DFT results

With LAK, we obtain for La2GaAl2Sb in P-6m2, #187 a density of electronic states g(E) within roughly 0.2 eV on either side of the Fermi level of 0.214 states/eV per atom.